Calculated properties

Task: estimate the DFT-r2SCAN result for the La-Ir-Ga compound La4Ir3Ga16 (P4/mmm).
Answer: bulk resistivity times mean free path along the axis where the product is largest 88.4 ×10⁻¹⁶ Ω m²

Q: What does r2SCAN+rVV10 give for InV4Te8 (F-43m)?
A: The plasma frequency is 0.14 eV, the rms band velocity at the Fermi level is 1.22 ×10⁵ m/s and the degree of spin polarization of the current is -90 %.

Q: What does DFT-r2SCAN give for the Sc-Zr compound ScZr5 (P-62m)?
A: The plasma frequency is 3.10 eV, the rms band velocity at the Fermi level is 3.66 ×10⁵ m/s, the electrical resistivity times electron MFP is 20.6 ×10⁻¹⁶ Ω m², the smallest principal plasma frequency is 2.78 eV, the highest plasma frequency ωp in any direction is 3.25 eV and the product of bulk resistivity and mean free path (ρ0λ) along the optimal axis is 20.0 ×10⁻¹⁶ Ω m².

Task: estimate the DFT-r2SCAN result for Zr2GaGe (P21/m).
Answer: number of electrons in occupied 4s states per Ge atom 1.2, mean energy of the filled germanium 4s states measured from the Fermi level -9.17 eV, number of electrons in occupied 4p states per Ge atom 2.9 and mean energy of the filled germanium 4p states measured from the Fermi level -3.20 eV

Task: estimate the DFT-r2SCAN result for the La-Ir-Au-Sn compound La2Ir3AuSn4 (P-4m2).
Answer: mean atomic volume 22.6 Å3/atom

Q: What does r2SCAN+rVV10 give for Mg3BiSb (magnesium bismuth antimonide) (P-1)?
A: The average volume of magnesium atoms by Bader partitioning is 8.1 Å^3, the average volume of bismuth atoms by Bader partitioning is 63.6 Å^3 and the average volume of antimony atoms by Bader partitioning is 63.0 Å^3.

Task: estimate the DFT-HSE06 result for AlSrSi5O2N7 (P1).
Answer: calculated VBM–CBM gap 4.75 eV

Q: What does DFT-r2SCAN give for RuNb3S6 (ruthenium niobium sulfide) (P6322)?
A: The average Ru Bader charge is 0.68 e, the average Nb Bader charge is 1.56 e and the average S Bader charge is -0.89 e.